With PBE0-D3(BJ)/SMD//B3LYP-D4, we obtain for Zn–S bond oxidation in Zn(OH)(H<sub>2</sub>O)<sub>2</sub>-SH (ZnS cluster model) by aqueous Br<sub>2</sub> (extra explicit H2O: 3, etchant: 1 mol/L, reaction type: multistep oxidation) (remark: this method missed its lab check; includes the metal's uptake of water; the metal may hold too few waters) a ΔG(separated reactants → product complex) at 25 °C of -127.8 kJ/mol.
With LC-ωPBE-D3(BJ)/SMD//B3LYP-D4, we obtain for the cleavage of the In–P bond by HF in water for the In(OH)<sub>2</sub>(H<sub>2</sub>O)-PH<sub>2</sub> cluster model of InP (microsolvated by 2 extra waters, 1 mol/L etchant, metal binds the entering ligand first) (remark: this method missed its lab check; includes the metal's uptake of water; the metal may hold too few waters) a ΔG(separated reactants → product complex) at 25 °C of 5.8 kJ/mol.
With ωB97M-V/SMD//B3LYP-D4, we obtain for the aqueous cleavage of the Ga-Sb bond of Ga(OH)2(H2O)-SbH2 (a cluster model of GaSb) by HF (3 further explicit waters, etchant at 1 mol/L, a path on which the metal first binds the new group) (remark: this method missed its lab check; includes the metal's uptake of water; the metal may hold too few waters) a ΔG(separated reactants → product complex) at 25 °C of -9.8 kJ/mol.
With DLPNO-CCSD(T)/CBS//B3LYP-D4 plus ωB97M-V/SMD solvation, we obtain for neutral aqueous hydrolysis of Si(OH)<sub>2</sub>F–OSi(OH)<sub>3</sub> (a cluster mimicking SiO<sub>2</sub>) at the Si–O bond (pure water, 2 explicit water molecules added, via the associative pathway) (remark: this method missed its lab check) a ΔG(separated reactants → product complex) at 25 °C of 24.8 kJ/mol.
Calculations on the aqueous cleavage of the Si-N bond of Si(OH)3-NHSiH3 (a cluster model of silicon nitride) by F⁻ (6 further explicit waters, etchant at 1 mol/L, associative path) with LC-ωPBE-D3(BJ)/SMD//B3LYP-D4 (remark: this method missed its lab check) yield a ΔG(separated reactants → product complex) at 25 °C of -8.6 kJ/mol.
With ωB97M-V/C-PCM//B3LYP-D4, we obtain for the Ge–Ge bond-breaking reaction of N(CH<sub>3</sub>)<sub>4</sub>⁺/OH⁻ with GeH(OH)<sub>2</sub>-GeH<sub>3</sub>, a cluster model for germanium, in water (explicit solvation by 3 extra waters, 1 molar etchant in preassociated form, associative channel) (remark: this method missed its lab check) a ΔG(separated reactants → product complex) at 25 °C of -3.9 kJ/mol.
With ωB97M-V/C-PCM//B3LYP-D4, we obtain for the aqueous cleavage of the Ge-O bond of GeH2(GeH3)-OH (a cluster model of germanium) by HF (3 further explicit waters, etchant at 1 mol/L, associative path) (remark: this method missed its lab check) a ΔG(separated reactants → product complex) at 25 °C of 9.8 kJ/mol.
With LC-ωPBE-D3(BJ)/SMD//B3LYP-D4, we obtain for the aqueous cleavage of the Si-O bond of Si(OSiH3)F2-OSiH3 (a cluster model of SiO2) by HF2⁻ (4 further explicit waters, etchant at 1 mol/L, associative path) (remark: this method missed its lab check) a ΔG(separated reactants → product complex) at 25 °C of 1.2 kJ/mol.
With PBE0-D3(BJ)/SMD//B3LYP-D4, we obtain for OH⁻-mediated Si-Si bond rupture of Si(NH<sub>2</sub>)<sub>3</sub>-SiH<sub>3</sub> in aqueous solution, a cluster model of SRN (silicon-rich nitride) (associative attack at 1 molar etchant, with 3 more water molecules included explicitly) (remark: this method missed its lab check) a ΔG(separated reactants → product complex) at 25 °C of -81.2 kJ/mol.
With PBE0-D3(BJ)/SMD//B3LYP-D4, we obtain for wet-chemical Ge-Si bond oxidation in SiGe (Ge(SiH<sub>3</sub>)<sub>2</sub>(OH)-SiH<sub>3</sub> cluster) by aqueous H<sub>2</sub>O<sub>2</sub> containing HCl (3 extra waters included explicitly, relative to the preassociated etchant at 1 M, multistep oxidation path) (remark: this method missed its lab check) a ΔG(separated reactants → product complex) at 25 °C of -424.9 kJ/mol.
With ωB97M-V/SMD//B3LYP-D4, we obtain for the aqueous cleavage of the Si-N bond of Si(NHSiH3)2(NH2)-NHSiH3 (a cluster model of silicon nitride) by H3PO4 with H3O⁺ (3 further explicit waters, etchant at 1 mol/L, its parts already together, associative path) (remark: this method missed its lab check) a ΔG(separated reactants → product complex) at 25 °C of -75.5 kJ/mol.
Calculations on the cleavage of the Si–O bond by H<sub>3</sub>PO<sub>4</sub> in water for the Si(OH)<sub>2</sub>F-OSi(OH)<sub>3</sub> cluster model of SiO<sub>2</sub> (associative attack at 1 molar etchant, with 4 more water molecules included explicitly) with r2SCAN-D4/SMD//B3LYP-D4 (remark: this method missed its lab check) yield a ΔG(separated reactants → product complex) at 25 °C of 20.5 kJ/mol.
Calculations on aqueous W-O scission with HF<sub>2</sub>⁻ as the etching species (WO<sub>2</sub>(OH)-OWO<sub>2</sub>OH cluster for WO<sub>3</sub>) (microsolvated by 3 extra waters, 1 mol/L etchant, metal binds the entering ligand first) with LC-ωPBE-D3(BJ)/SMD//B3LYP-D4 (remark: this method missed its lab check; includes the metal's uptake of water; the metal may hold too few waters; forms with a further bridge, which can be much lower, were left out) yield a ΔG(separated reactants → product complex) at 25 °C of -80.2 kJ/mol.
With PBE0-D3(BJ)/SMD//B3LYP-D4, we obtain for scission of the Si-O bond of SiF-O by H<sub>3</sub>PO<sub>4</sub> in aqueous solution, at a corner of the Si<sub>6</sub>O<sub>9</sub> prism cluster (a model of SiO<sub>2</sub>), on the edge joining its two triangular faces, with H on all other corners (associative attack at 1 molar etchant, with 3 more water molecules included explicitly) (remark: this method missed its lab check) a ΔG(separated reactants → product complex) at 25 °C of 17.6 kJ/mol.
Calculations on the aqueous cleavage of the Si-N bond of Si(NH2)(OH)2-NHSiH3 (a cluster model of silicon nitride) by F⁻ with NH4⁺ (3 further explicit waters, etchant at 1 mol/L, its parts already together, associative path) with ωB97M-V/C-PCM//B3LYP-D4 (remark: this method missed its lab check) yield a ΔG(separated reactants → product complex) at 25 °C of -41.1 kJ/mol.
Calculations on the aqueous oxidation of the Si-Ge bond of SiH2(OH)-GeH3 (a cluster model of SiGe) by peracetic acid with HF (3 further explicit waters, etchant at 1 mol/L, its parts already together, multistep oxidation) with PBE0-D3(BJ)/SMD//B3LYP-D4 (remark: this method missed its lab check) yield a ΔG(separated reactants → product complex) at 25 °C of -432.8 kJ/mol.